Calculated properties

alpha-aluminum oxide, Cl substituting for O neighboring Si substituting for Al (Cl_O–Si_Al), charge -1, spin 1/2, about C1 symmetry, nucleus: Al with 5 O at 1.80 to 1.99 Å and 1 Cl at 2.13 Å, 4.49 Å from the atom with the most spin | DFT-HSE06 (remark: the isotropic part lacks core polarization) | aluminum-27 A-tensor principal value closest to zero: 20.3 MHz | aluminum-27 A-tensor principal value ranked second by magnitude: 20.5 MHz | ²⁷Al principal hyperfine constant Aii (largest in magnitude): 24.5 MHz
low-cristobalite SiO2(101) (single-silanol coverage: 4.9 nm⁻²), band of the torsion of CH3 bonded to N (mixed with the skeletal bend at Hf bonded to three N and two O; rock of CH3 bonded to N; 2 modes per cell) at the reacting site after the step B-O-H* + Hf(NMe2)4 → B-O-Hf(NMe2)3* + HNMe2 (earlier: BCl3 binds at O-H and loses Cl as HCl, then H2O replaces the grafted group's Cl with OH, releasing HCl (twice)), in-plane cell area of 1.6 nm² | r2SCAN+rVV10 (remark: the product may have lower forms; less sure, as it couples to atoms that were held) | portion of the band attributable to the stated motion: 40 %